Simulation summary

At the HSE06, on the structure from r2SCANh, of the electrons alone, at long wavelengths level, jeppeite (potassium hexatitanate) shows a refractive index from the HSE06 hybrid functional of 2.088 and a HSE06 birefringence of 0.222. According to HSE06, on the structure from r2SCAN, of the electrons alone, at long wavelengths, BaLu2Te4 in Pnma has a refractive index from the HSE06 hybrid functional of 2.683 and a HSE06 birefringence of 0.074. At the HSE06, on the structure from r2SCANh, of the electrons alone, at long wavelengths level, KTaS5 in P21/c shows a refractive index from the HSE06 hybrid functional of 2.247 and a HSE06 birefringence of 0.529. According to HSE06, on the structure from r2SCAN, of the electrons alone, at long wavelengths, lithium zirconium nitride in P3̄m1 has a refractive index from the HSE06 hybrid functional of 2.519 and a HSE06 birefringence of 0.472. At the HSE06, on the structure from r2SCAN+rVV10, of the electrons alone, at long wavelengths level, InGaS₃ in Cmc2₁ shows a refractive index from the HSE06 hybrid functional of 2.389 and a HSE06 birefringence of 0.283. At the HSE06, on the structure from r2SCAN, of the electrons alone, at long wavelengths level, garnet-type La₃Sc₂Ga₃O₁₂ shows a refractive index from the HSE06 hybrid functional of 1.942 and a HSE06 birefringence of 0.000. At the HSE06, on the structure from r2SCAN+U, of the electrons alone, at long wavelengths level, CaLa₂CoO₆ in P2₁/c shows a refractive index from the HSE06 hybrid functional of 2.246 and a HSE06 birefringence of 0.041. At the HSE06, on the structure from r2SCAN+U, of the electrons alone, at long wavelengths level, tetragonal copper chromite in I4₁/amd shows a refractive index from the HSE06 hybrid functional of 2.316 and a HSE06 birefringence of 0.064. According to HSE06, on the structure from r2SCANh, of the electrons alone, at long wavelengths, MgSiAsP in I212121 has a refractive index from the HSE06 hybrid functional of 2.819 and a HSE06 birefringence of 0.057. According to HSE06, on the structure from r2SCAN, of the electrons alone, at long wavelengths, MgHgO₂ in R3̄m has a refractive index from the HSE06 hybrid functional of 2.126 and a HSE06 birefringence of 0.234.